Q: What does DFT (PBEsol) give for the (10-10) surface of Pd6Sb2P in P-62m (18.0 Å film)?
A: The N(E) within ~0.2 eV of EF is 0.455 states/eV per atom.

Task: estimate the MS-PBEl result for a thin film exposing the (101) face of PtGaSi (roughly 10 angstroms thick, using the ordered phase's crystallographic axes) (remark: doubtful).
Answer: N(E) within ~0.2 eV of EF 0.454 states/eV per atom

Task: estimate the DFT (PBEsol) result for Pt₇Sn₃ in C2/m, #12.
Answer: N(E) within ~0.2 eV of EF 0.255 states/eV per atom

Q: What does MS-PBEl give for a TaMo₆(100) slab in I4/mmm, #139 (film 7.9 angstroms in thickness)?
A: The N(E) within ~0.2 eV of EF is 1.013 states/eV per atom.

Q: What does AM05 give for a Co₃Pt₄Ni(100) slab in I4/mmm, #139 (film 9.4 angstroms in thickness)?
A: The N(E) within ~0.2 eV of EF is 1.441 states/eV per atom, the spin polarization around the Fermi energy is -67.79 % and the maximum spin magnetic moment on a single atom is 2.071 μB.

Q: What does hybrid DFT (HSE06) give for Sc₂In₃ in P4/m, #83?
A: The N(E) within ~0.2 eV of EF is 0.511 states/eV per atom.

Task: estimate the rVV10 result for a freestanding sheet of Cu₂MoCl₆ in R3, #146 (2-layer).
Answer: N(E) within ~0.2 eV of EF 0.563 states/eV per atom, spin polarization around the Fermi energy 99.98 % and maximum spin magnetic moment on a single atom 1.663 μB

Q: What does hybrid DFT (HSE06) give for Ru₄RhAl₅ in P4/mmm, #123?
A: The N(E) within ~0.2 eV of EF is 0.518 states/eV per atom.

Task: estimate the DFT (PBEsol) result for AuO in C2/c.
Answer: N(E) within ~0.2 eV of EF 0.255 states/eV per atom

Task: estimate the r²SCAN+rVV10 result for Ba₂Ag in I4/mmm, #139.
Answer: N(E) within ~0.2 eV of EF 0.938 states/eV per atom and average Fermi velocity 3.945 10⁵ m/s

Task: estimate the hybrid DFT (HSE06) result for a WMo₂Cr(110) slab in P4mm, #99 (film 4.3 angstroms in thickness).
Answer: N(E) within ~0.2 eV of EF 0.886 states/eV per atom

Q: What does vdW-DF-cx give for BaCu₂P₂ in P4/nmm, #129?
A: The N(E) within ~0.2 eV of EF is 0.386 states/eV per atom.

Q: What does DFT (r2SCAN) give for Hf6InN in R-3?
A: The N(E) within ~0.2 eV of EF is 0.725 states/eV per atom.

Task: estimate the SOGGA result for an Au₇In₆Sb₂(101̄0) slab in P3̄m1, #164 (film 7.9 angstroms in thickness).
Answer: N(E) within ~0.2 eV of EF 0.317 states/eV per atom

Task: estimate the DFT (PBEsol) result for Co₃Ag₃Cu in R3m, #160.
Answer: N(E) within ~0.2 eV of EF 0.693 states/eV per atom, spin polarization around the Fermi energy -56.75 % and maximum spin magnetic moment on a single atom 1.763 μB

Q: What does MVS give for V₃Ru₂Fe₂ in R3̄m, #166 (remark: doubtful)?
A: The N(E) within ~0.2 eV of EF is 0.959 states/eV per atom, the spin polarization around the Fermi energy is -4.67 % and the maximum spin magnetic moment on a single atom is 2.782 μB.

Task: estimate the DFT (r2SCAN) result for YScRhPt in P4mm, #99 (remark: doubtful).
Answer: N(E) within ~0.2 eV of EF 0.440 states/eV per atom and average Fermi velocity 6.189 10⁵ m/s

Q: What does DFT (r2SCAN) give for HfTi₃Bi₂P₂ in P3m1, #156?
A: The N(E) within ~0.2 eV of EF is 0.348 states/eV per atom.

Q: What does DFT (PBEsol) give for the (110) surface of Ca2Mg3Y in P4/mmm (8.1 Å film)?
A: The N(E) within ~0.2 eV of EF is 1.237 states/eV per atom.

Task: estimate the DFT (r2SCAN) result for the (110) surface of Ti2TaGe in P4/mmm (11.7 Å film).
Answer: N(E) within ~0.2 eV of EF 0.887 states/eV per atom

Q: What does HSEsol give for a thin film exposing the (001) face of WNiSi (roughly 10 angstroms thick, using the ordered phase's crystallographic axes)?
A: The N(E) within ~0.2 eV of EF is 0.413 states/eV per atom.

Q: What does DFT (r2SCAN) give for a thin film exposing the (001) face of HfTaSi (roughly 7 angstroms thick, using the ordered phase's crystallographic axes)?
A: The N(E) within ~0.2 eV of EF is 0.576 states/eV per atom.

Task: estimate the hybrid DFT (HSE06) result for a TaWN(101̄0) slab in P31m, #157 (film 13.5 angstroms in thickness).
Answer: N(E) within ~0.2 eV of EF 0.399 states/eV per atom

Q: What does TASK give for a Zr₂InN(001) slab in Cmcm, #63 (film 9.2 angstroms in thickness)?
A: The N(E) within ~0.2 eV of EF is 0.490 states/eV per atom.

Task: estimate the DFT (r2SCAN) result for a TiTaC₂(101̄0) slab in P3̄m1, #164 (film 6.3 angstroms in thickness).
Answer: N(E) within ~0.2 eV of EF 0.312 states/eV per atom

Q: What does hybrid DFT (HSE06) give for Au₄Cu₄In in I4/m, #87?
A: The N(E) within ~0.2 eV of EF is 0.193 states/eV per atom.

Task: estimate the DFT (r2SCAN) result for BaPt₂CuGa₄ in R3̄m, #166.
Answer: N(E) within ~0.2 eV of EF 0.400 states/eV per atom

Task: estimate the BLYP result for a RhCo(101) slab in I4₁/amd, #141 (film 13.0 angstroms in thickness).
Answer: N(E) within ~0.2 eV of EF 1.672 states/eV per atom, spin polarization around the Fermi energy -17.52 % and maximum spin magnetic moment on a single atom 1.914 μB

Q: What does DFT (r2SCAN) give for NiAu2Sb6 in P-31m?
A: The N(E) within ~0.2 eV of EF is 0.366 states/eV per atom.

Task: estimate the r²SCAN+SOC result for an Y₆BS₅(010) slab in C2/m, #12 (film 11.6 angstroms in thickness).
Answer: N(E) within ~0.2 eV of EF 0.453 states/eV per atom

Task: estimate the DFT (PBEsol) result for SrY₂Ni₄Ga₂ in C2/m, #12.
Answer: N(E) within ~0.2 eV of EF 0.608 states/eV per atom

Q: What does DFT (r2SCAN) give for an Au₃Ag₂In(112̄0) slab in P6̄m2, #187 (film 4.4 angstroms in thickness) (remark: doubtful)?
A: The N(E) within ~0.2 eV of EF is 0.349 states/eV per atom.